Task: estimate the DFT (r2SCAN) result for CaHgI3 (R3c).
Answer: cell volume per atom 40.2 Å3/atom